| Formula | Space group | Functional | Color coordinate L* | a* value | CIELAB b* | Chroma in the CIE L*a*b* colour space |
|---|---|---|---|---|---|---|
| rhombohedral Sc₂PTe | R3m, #160 | DFT (r2SCAN) | 68 | -1 | -3 | 3 |
| orthorhombic YSb₃ | Pmm2, #25 | r2SCAN+rVV10 | 80 | -1 | -2 | 3 |
| LuV2Al20 | Fd-3m | DFT (r2SCAN) | 85 | 0.00 | 2 | 2 |
| Hf3ZrAl8 | P3m1 | DFT (r2SCAN) | 79 | -1 | 0.00 | 1 |
| tetragonal Sr₆Bi₃O₂ | I4/mmm, #139 | r2SCAN+rVV10 | 54 | -4 | -5 | 6 |
| orthorhombic BaCaZn₂ | Amm2, #38 | DFT (r2SCAN) | 80 | -4 | 12 | 12 |
| monoclinic Ba₂Pt₂In₃ | C2/m, #12 | DFT (r2SCAN) | 78 | 0.00 | 7 | 7 |
| orthorhombic SrPdAl₂ | Cmcm, #63 | DFT (r2SCAN) | 73 | 10 | 5 | 11 |
| tetragonal LaAsS | I4/mmm, #139 | DFT (r2SCAN) | 65 | 22 | 10 | 24 |
| monoclinic Ca₂SnSbO₆ | P2₁/m, #11 | DFT (r2SCAN) | 45 | 14 | 22 | 26 |
| La3Pd20Si6 | Fm-3m | DFT (r2SCAN) | 75 | 1 | 6 | 6 |
| cubic Sr₆Ge₂ON | Fm3̄m, #225 | r2SCAN+rVV10 | 60 | -4 | -5 | 6 |
| triclinic Ag₂Al₃ | P1, #1 | DFT (r2SCAN) | 90 | 1 | 1 | 2 |
| YInSn2 | I4/mmm | DFT (r2SCAN) | 89 | -1 | 2 | 2 |
| tetragonal Mg₅Si₃ | P4/ncc, #130 | DFT (r2SCAN) | 79 | 3 | -7 | 7 |
| orthorhombic LaAuGa | Imm2, #44 | DFT (r2SCAN) | 78 | 0.00 | 1 | 1 |
| monoclinic Sc₈RuAg₂ | C2/m, #12 | DFT (r2SCAN) | 75 | 1 | 2 | 2 |
| cubic AgNi₅Te₈ | F4̄3m, #216 | DFT (r2SCAN) | 77 | 4 | 4 | 5 |
| NaIrAs | P4/nmm | DFT (r2SCAN) | 66 | -3 | -4 | 5 |
| rhombohedral La₆RuIr₂Au | R3, #146 | DFT (r2SCAN) | 75 | -2 | 0.00 | 2 |
| orthorhombic La₂RhIrGe₂ | Pmc2₁, #26 | DFT (r2SCAN) | 73 | 0.00 | 0.00 | 0.00 |
| Y3Pd4Zn7 | C2/m | DFT (r2SCAN) | 84 | -1 | 9 | 9 |
| La3Pt2Zn2Ge4 | Immm | DFT (r2SCAN) | 75 | -4 | -1 | 4 |
| rhombohedral Sc₄NiIrCu₂ | R3̄m, #166 | DFT (r2SCAN) | 71 | -1 | 6 | 6 |